Calculated properties

orthorhombic BaMgPSbSr in Cmc2_1, at 600 K / r²SCAN+rVV10 / κ_ph ∥ a 2.1 W/m-K / lattice thermal conductivity along [010] 0.94 W/m-K / κ_ph ∥ c 1.2 W/m-K
tetragonal GeN4SnZn2 in I-4, at 300 K / r²SCAN / lattice heat conductivity 46 W/m-K / k_L (no isotope scattering) 49 W/m-K / polycrystalline lattice thermal conductivity (100 nm grain size) 15 W/m-K / lattice contribution to the thermal diffusivity 19 mm²/s / constant-volume heat capacity 2.46 MJ/(m³ K) / mode-heat-capacity-weighted average anharmonic linewidth as a percentage of frequency 0.62
C10H26IKN2O6 in P-1, electrons / r²SCAN with spin–orbit coupling / Seebeck coefficient at 900 K and a carrier concentration of 1e+18 cm⁻³ -780 μV/K / Seebeck coefficient at 900 K and a carrier concentration of 1e+19 cm⁻³ -581 μV/K / Seebeck coefficient at 900 K and a carrier concentration of 1e+20 cm⁻³ -383 μV/K / Seebeck coefficient at 900 K and a carrier concentration of 1e+21 cm⁻³ -182 μV/K
triclinic BiO11Sr2V3 in P-1 / r²SCAN / optical permittivity ε_opt 4.07 / ε_ionic 13.0 / refractive index 2.02 / n_max − n_min 0.072 / sub-bandgap reflectance 0.114 / optical polarizability 29.7 Å³ per formula unit